Calculated properties

| Compound | Case | Functional | Remark | Zn 2p BE shift vs. mean Zn BE of the defect-free film [eV] |
|---|---|---|---|---|
| InGaZnO4 in a low-density amorphous state at 4.75 g/cm³ | Zn atom (neighbours O at 1.85, 1.89 and 1.90 Å; nearest metal Ga at 2.88 Å; 2.46 Å from the defect) at an O vacancy (charge +2; the missing O was bonded to 1 In, 1 Ga and 1 Zn; nearest metals In at 2.4 Å, Zn at 2.5 Å, Ga at 3.0 Å, Ga at 3.4 Å and Zn at 3.8 Å) | r2SCAN ΔSCF | not checked against measurements; a learned potential made the glass; includes a lasting rearrangement of the glass; without the cell's charged background, about 0.2 eV higher per unit of positive charge | -0.05 |